First-principles data

Calculations on the (11-20) facet of Cs2KI3 (cesium potassium iodide) (space group P-3m1, No. 164) (10.5 Å thick film) with HSE12 yield a computed band gap of 4.72 eV.
Calculations on Be12Au intermetallic (space group I4/mmm, No. 139) with HSE yield an average DOS within approximately ±0.4 eV of the Fermi level of 0.197 states/eV per atom.
With SCAN+rVV10, we obtain for the (10-11) surface of Ba4Au3 (space group R-3m) (9.4 Å film) an average DOS within approximately ±0.2 eV of the Fermi level of 0.938 states/eV per atom.
With HSE03, we obtain for Ta4WMo3 intermetallic (space group Pmmm, No. 47) an average DOS within approximately ±0.4 eV of the Fermi level of 0.725 states/eV per atom.
Calculations on the point defect V_S[0] (site 2 of 2) in Zn2STe (space group R3m, No. 160) (32-atom supercell) with HSE yield a computed maximum gap around the Fermi energy of 1.334 eV and a computed energy of the lowest unoccupied state relative to the highest occupied state of 1.334 eV. In the lab, undoped ZnS0.5Te0.5 (alloy) shows a band gap of 2.36 eV.
With r²SCAN, we obtain for the point defect Sn_Sc in ScAs (scandium arsenide) (space group P6_3/mmc, No. 194) (sublattice concentration 1/16) a unit cell dimension a of 3.886 Å, a lattice constant c of 12.93 Å, an average bond length at the dopant site (6 nearest neighbors) of 2.823 Å and a change in average atomic volume of 0.992 %.
With BEEF-vdW, we obtain for the point defect V_Cu[0] in Ag7Cu intermetallic (space group I4/mmm, No. 139) (32-atom supercell) an average DOS within approximately ±0.4 eV of the Fermi level of 0.274 states/eV per atom.
With HSE12s, we obtain for TiFe2Al5 intermetallic (space group I4/mmm, No. 139) an average DOS within approximately ±0.2 eV of the Fermi level of 0.295 states/eV per atom, a spin polarization near E_F of -7.97 % and a maximum spin magnetic moment on a single atom of 3.159 μB.
Calculations on the (001) facet of WMo2Ge6 (tungsten molybdenum germanide) (space group Fmmm, No. 69) (14.0 Å thick film) with MS1 (remark: doubtful: it includes the strain energy of another functional's geometry) yield a surface formation energy of 1.95 J m⁻².
With GGA-PBEsol, we obtain for Mg6Cd15Sb2Te19 (space group P1, No. 1) (far configuration) (remark: doubtful) a pair interaction energy E_int (negative values indicate attraction) of 0.454 eV.
Calculations on the (100) facet of MgGaAs (magnesium gallium arsenide) (space group C2, No. 5) (3.7 Å thick film) with MACE-MPA-0 (machine-learned potential) (remark: doubtful) yield a surface formation energy of 0.37 J m⁻².
With PBE0+SOC, we obtain for BeZn2Te2Se (space group Cm, No. 8) a computed band gap of 2.62 eV.
With DFT-LDA, we obtain for the (001) facet of Sc2S3 (scandium(III) sulfide) (space group Fddd, No. 70) (21.8 Å thick film) (remark: doubtful: it includes the strain energy of another functional's geometry) a surface formation energy of 0.69 J m⁻².
With GGA-PBEsol, we obtain for Sc7Co2Se2 (scandium cobalt selenide) (space group Imm2, No. 44) a lowest optical phonon frequency at Γ (imaginary shown as negative) of 75.42 1/cm.
With GGA-PBEsol, we obtain for vanadium at the Si position in alpha-quartz silica (sublattice concentration 1/9) a cell spin magnetic moment of 1 μB and a maximum spin magnetic moment on a single atom of 0.749 μB.
Calculations on NaCu3ZrTeSeS2 (space group Cm, No. 8) with HSE yield a bulk modulus of 35 GPa.